DFT results

Ag3InP2O8 (space group C2/m) by the Bethe-Salpeter equation for an X-ray absorption spectrum (on r2SCAN's bands) → σ_abs at the first P K-edge XAS peak (BSE) 0.54 Mb
RbH3P2O6 (space group P-1) by the Bethe-Salpeter equation for an X-ray absorption spectrum (on r2SCAN's bands) → σ_abs at the first P K-edge XAS peak (BSE) 0.50 Mb